CdMn2Br6, Se_Br center in a sheet, 1 in 24 | r²SCAN | net spin moment of the cell: 39 μB | largest spin moment on one atom: 4.614 μB